With hybrid DFT (HSE06), we obtain for CuKS [Pnma, no. 62] a formation energy of -0.88 eV atom⁻¹.

Calculations on BiGaPt₅ [P4/mmm, no. 123] with DFT (r2SCAN) yield a formation energy of -0.24 eV atom⁻¹.

With DFT (r2SCAN), we obtain for PdSrZn [Pnma, no. 62] a formation energy of -0.57 eV atom⁻¹.

Calculations on Ag₂BaTe₂ [C2/m, no. 12] with DFT (r2SCAN) yield a formation energy of -0.91 eV atom⁻¹.

With DFT (r2SCAN), we obtain for Ba₂O₆SbTa [R3, no. 146] a formation energy of -2.74 eV atom⁻¹.

In experiments on B2O3 (hexagonal, P3121), the formation enthalpy is -1272.8 kJ/mol, or -2.6383 eV/atom (298 K). With DFT (r2SCAN), we obtain for B2O3 [Fdd2] a formation energy of -2.51 eV atom⁻¹.

Calculations on CoH₈Rh₂ [P4/mmm, no. 123] with DFT (r2SCAN) yield a formation energy of 0.03 eV atom⁻¹.

With DFT (r2SCAN), we obtain for Br₆Pb [I4/mmm, no. 139] a formation energy of -0.38 eV atom⁻¹.

With r²SCAN+rVV10, we obtain for cubic perovskite Cl₃MgRb a formation energy of -2.31 eV atom⁻¹.

With hybrid DFT (HSE06), we obtain for Heusler CaLi₂Sn a formation energy of -0.56 eV atom⁻¹.

With r²SCAN+rVV10, we obtain for Ca(SCN)2 [C2/m] a formation energy of -0.48 eV atom⁻¹.

With r²SCAN+rVV10, we obtain for AuNaSe [Pnma, no. 62] a formation energy of -0.68 eV atom⁻¹.

Calculations on Al₂Re [I4/mmm, no. 139] with DFT (r2SCAN) yield a formation energy of -0.29 eV atom⁻¹.

Calculations on T′-La₂O₄Pd with DFT (r2SCAN) yield a formation energy of -2.79 eV atom⁻¹.

With DFT (r2SCAN), we obtain for Ca₃Cd₄Cu₄ [I4̄3m, no. 217] a formation energy of -0.16 eV atom⁻¹.

Calculations on Cd₂Li₂Zn [R3̄m, no. 166] with DFT-PBEsol yield a formation energy of -0.21 eV atom⁻¹.

With hybrid DFT (HSE06), we obtain for CuITeZn [P3m1, no. 156] a formation energy of -0.48 eV atom⁻¹.

Calculations on F₆HfZn [P312, no. 149] with DFT (r2SCAN) yield a formation energy of -3.50 eV atom⁻¹.

With DFT-PBEsol, we obtain for C₂CuInTi₄ [P6̄m2, no. 187] a formation energy of -0.58 eV atom⁻¹.

Calculations on Br₇K₅ [C2/m, no. 12] with r²SCAN+rVV10 yield a formation energy of -1.62 eV atom⁻¹.

Calculations on CrLi₄O₅ [C2/c, no. 15] with DFT (r2SCAN) yield a formation energy of -2.07 eV atom⁻¹.

Calculations on GaNi₃Te₂ [P6₃/mmc, no. 194] with DFT (LDA) yield a formation energy of -0.34 eV atom⁻¹.

With HSE06+D3, we obtain for ILaPbTe₂ [Pmm2, no. 25] a formation energy of -1.19 eV atom⁻¹.

With DFT (r2SCAN), we obtain for GeLa₂MgO₆ [R3̄, no. 148] a formation energy of -3.12 eV atom⁻¹.